Crystal; Symmetry; Case; Method; Remark; Result
Sc₄La₂Ge₃O₂ (101); I4/mmm, No. 139; 4.2 Å slab; HSE12s; doubtful: it includes the strain energy of another functional's geometry; surface energy 1.2 J/m2
SrMoF₆ (strontium molybdenum fluoride); R3̄, No. 148; -; MACE-MPA-0 (machine-learned potential); -; bulk elastic modulus 49 GPa
HfGe2; Cmcm; (110) surface, 14.7 Å film; rVV10; -; work function 3.7 eV
Ta3NbSe8; P-3m1; -; DFT-LDA; -; "DOS near EF (about ±0.4 eV) 0.490 states/eV per atom; ΔE_mix vs. P3̄m1 TaSe₂ and P3̄m1 NbSe₂ -1.274 meV/atom"
HfTaC₂ (hafnium tantalum carbide); P4/nmm, No. 129; (110) facet, 6.8 Å slab; hybrid DFT (HSE06); -; computed energy gap 0.0 eV
NiAs-type aluminum phosphide; P6₃/mmc, No. 194; Ir replacing Al, 2.78% Ir doping; SCAN+rVV10; doubtful; DOS near EF (about ±0.4 eV) 0.167 states/eV per atom
LaPtRhGe₂ (lanthanum platinum rhodium germanide); P4/nmm, No. 129; (100) facet, 4.3 Å slab; hybrid DFT (HSE06); doubtful; DOS near EF (about ±0.2 eV) 0.594 states/eV per atom
Zn₂Cd₃SeTe₄ (010); Imm2, No. 44; 4.4 Å slab; hybrid DFT (HSE06); -; electron affinity (EA) 3.4 eV
AlKSeS; C2, No. 5; -; MVS; -; conduction-band effective mass 0.34 mₑ
ScCu₆O₈ (scandium copper oxide); Fm3̄m, No. 225; neutral Sc self-interstitial, supercell size: 30 atoms; DFT (r2SCAN); -; max. displacement of host atoms 3.020 angstrom
La₄Sn₂O (lanthanum tin oxide); I4/mmm, No. 139; (100) facet, 9.6 Å slab; HSE12s; -; computed energy gap 0.0 eV
BaIrPdIn₂ intermetallic; P4/nmm, No. 129; -; PET-OMat-S (machine-learned potential); -; cell volume per atom 25 Å³ per atom
Cs₂MgPb intermetallic; Cmcm, No. 63; neutral missing Pb atom, supercell size: 32 atoms; MS1; doubtful: the moment doesn't fit the electron count, so bands are partly filled on this k-mesh; "total magnetization of the cell 1.75 Bohr magnetons; maximum local spin moment 0.042 Bohr magnetons"
SrLiBiTe₃ (strontium lithium bismuth telluride); P2₁/m, No. 11; -; WC; doubtful: it includes the strain energy of another functional's geometry; formation enthalpy -0.9 eV per atom
Pd₃IrGe₂Si₂; Pm, No. 6; Bi replacing Ge (site 1 of 2), 1/8 substitution; hybrid DFT (HSE06); doubtful: it includes the strain energy of another functional's geometry; ΔE_sub 1.6 eV
TiCoAl intermetallic; P6₃/mmc, No. 194; Ga replacing Al (site 1 of 2), 1/12 substitution; hybrid DFT (HSE06); doubtful: the average over energy may be far from the value at the Fermi level itself, and can even change the other way; DOS near EF (about ±0.4 eV) 0.194 states/eV per atom
CoNbGe₂ (cobalt niobium germanide); P4/nmm, No. 129; neutral antisite Ge on the Co sublattice, supercell size: 32 atoms; DFT (r2SCAN); -; "DOS near EF (about ±0.4 eV) 0.534 states/eV per atom; spin polarisation in the vicinity of the Fermi level -27.65 %; total magnetization of the cell 7.547 Bohr magnetons; maximum local spin moment 1.255 Bohr magnetons"
KNdW2O8; C2/m; -; DFT (r2SCAN); -; maximum local spin moment 2.666 Bohr magnetons
Sn₂HfS₃Se₃; -; two-dimensional (2D) nanosheet; hybrid DFT (HSE06); -; "computed largest energy gap near the Fermi level 1.267 eV; computed energy gap between occupied and unoccupied states 1.267 eV"
chromium nitride (CrN); I4/m, No. 87; Co replacing Cr, 1/12 substitution; DFT (PBEsol); -; DOS near EF (about ±0.4 eV) 0.677 states/eV per atom
Nb₃Ta₂CN₄; P6̄m2, No. 187; Mo replacing Nb (site 2 of 2), 1/12 substitution; mBEEF; -; ΔE_sub 1.3 eV
Ba₂Sr₃In₅Sn intermetallic; P6̄m2, No. 187; neutral antisite In on the Sr sublattice (5-fold site), 33-atom cell, chemical potentials of the pure elements; r²SCAN+SOC; doubtful: it includes the strain energy of another functional's geometry; E_f 1.5 eV
Pd₂Au intermetallic; C2/c, No. 15; -; EAM (force field); -; cell volume per atom 16 Å³ per atom
ordered Ta₀.₂₅Nb₀.₇₅S₂; R3̄m, No. 166; -; r²SCAN+D3(BJ); -; formation enthalpy -1.3 eV per atom